DFT results

Formula & Space group & System & Theory & Remark & Ionization potential [eV] \\
\hline
molybdenum dioxide & - & free-standing 2D crystal & PBEsol & - & 6.68 \\
(100)-oriented ordered Ge$_{0.2}$Si$_{0.8}$ surface & C2/m & hydrogen-terminated film, 16.9 Å thick & HSE06@PBE & - & 5.00 \\
thallium(I) oxide & - & N dopant on an O site in a sheet, 25% N substitution & r2SCAN & - & 4.48 \\
(10$\bar{1}$0)-oriented ordered Mg$_{0.5}$Zn$_{0.5}$O surface & R$\bar{3}$m & slab thickness = 3.5 Å & HSE06@PBE & - & 6.83 \\
(100)-oriented hafnium oxide surface & P4$_{2}$/nmc & slab thickness = 10.8 Å & PBEsol & doubtful: the cells may differ in a second way, such as a distortion that only some of them made, so their differences needn't come from the stated change & 5.89 \\
BiSbTe$_{3}$ & C2/m & free-standing 2D crystal, 1 layer thick & LDA & - & 5.35 \\
ordered In$_{0.5}$Al$_{0.5}$N & - & film, in (11$\bar{2}$0) orientation,, thickness ≈ 8 Å, indices referred to the ordered cell & r2SCAN & - & 5.47 \\
(11$\bar{2}$0)-oriented wurtzite magnesium telluride surface & P6$_{3}$mc & slab thickness = 13.8 Å & PBE+D3(BJ) & - & 5.84 \\